Computed values

monoclinic HfZr₃Se₈ (C2/m, #12) / PBEsol / ⟨d⟩ from the Se site to its 4 NNs: 2.827 Å
monoclinic InAg₇Se₄ (C2/m, #12) / PBEsol / ⟨d⟩ from the Se site to its 4 NNs: 2.610 Å
monoclinic Zn₄Se₃O (Cm, #8) / PBEsol / ⟨d⟩ from the Se site to its 4 NNs: 2.425 Å
Li2SeO4 (Cmcm) / PBEsol (remark: doubtful) / ⟨d⟩ from the Se site to its 4 NNs: 1.667 Å